## metavariscite (AlPO4·2H2O)
r2SCAN results
electron effective mass m*: 0.51 m0

## Pb2(IO3)(PO4) [P21/c]
r2SCAN results
electron effective mass m*: 1.50 m0

## thallium lead plutonium bromide TlPb2PuBr8 [P2/m]
r2SCAN+rVV10 results
electron effective mass m*: 13.00 m0

## K2BiSbS4 [P2/m]
r2SCAN+rVV10 results
electron effective mass m*: 0.29 m0

## NH4Y(SO4)2·H2O [P21/c]
r2SCAN results
electron effective mass m*: 3.80 m0

## intermetallic MgTiRhGa [F-43m]
r2SCAN results
electron effective mass m*: 1.70 m0

## C14H6BiClN2O4 [P-1]
r2SCAN+rVV10 results
electron effective mass m*: 6.20 m0

## barium indium tungsten oxide Ba3In2WO9 [Immm]
r2SCAN results
electron effective mass m*: 2.70 m0

## CsBrF [I4/mmm]
r2SCAN+rVV10 results
electron effective mass m*: 2.10 m0

## neodymium nickel oxide Nd4Ni3O8 [I4/mmm]
r2SCAN+U results
electron effective mass m*: 2.30 m0

## Ra2CuScO4 [P4/mmm]
r2SCAN results
electron effective mass m*: 2.00 m0

## strontium lead cadmium fluoride SrPb2CdF8 [Pmmm]
r2SCAN results
electron effective mass m*: 0.57 m0

## SrZnAsF [P4/nmm]
r2SCAN results
electron effective mass m*: 0.25 m0

## intermetallic HfAuIn [F-43m]
r2SCAN results
electron effective mass m*: 0.40 m0

## Y2AtBr2 [C2/m]
r2SCAN+rVV10 results
electron effective mass m*: 2.40 m0

## ZnCl2·3H2O [P-1]
r2SCAN+rVV10 results
electron effective mass m*: 0.44 m0

## manganese zirconium telluride MnZrTe3 [P21/m]
r2SCAN+rVV10 results
electron effective mass m*: 0.66 m0

## struvite (NH4MgPO4·6H2O)
r2SCAN+rVV10 results
electron effective mass m*: 0.52 m0

## cesium palladium telluride CsPd2Te3 [P-3m1]
r2SCAN+rVV10 results
electron effective mass m*: 0.44 m0

## LiTlCoF6 [P42nm]
r2SCAN+U results
electron effective mass m*: 0.67 m0

## calcium rhodium hydride Ca2RhH5 [I4mm]
r2SCAN results
electron effective mass m*: 0.71 m0

## NaSrAs [Pnma]
r2SCAN+rVV10 results
electron effective mass m*: 0.19 m0

## magnesium protactinium osmium oxide Mg2PaOsO8 [Cmmm]
r2SCAN results
electron effective mass m*: 3.70 m0

## C6H6N2O5 [P-1]
r2SCAN+rVV10 results
electron effective mass m*: 2.20 m0

## strontium bismuth oxide Sr4Bi2O9 [P21/c]
r2SCAN results
electron effective mass m*: 1.00 m0

## CeZnSbN [P4/nmm]
r2SCAN results
electron effective mass m*: 6.50 m0

## barium magnesium vanadium oxide BaMg2V2O8 [I41/acd]
r2SCAN results
electron effective mass m*: 9.40 m0

## PbBe2(PO4)2 [P21/c]
r2SCAN results
electron effective mass m*: 2.90 m0

## gadolinium copper oxide GdCuO3 [R-3c]
r2SCAN results
electron effective mass m*: 1.50 m0

## chalcopyrite MgSnAs2
r2SCAN+rVV10 results
electron effective mass m*: 0.10 m0

## sodium manganese scandium sulfide Na2MnSc2S6 [C2/m]
r2SCAN results
electron effective mass m*: 2.40 m0

## RbUTeSe [R3m]
r2SCAN+rVV10 results
electron effective mass m*: 0.46 m0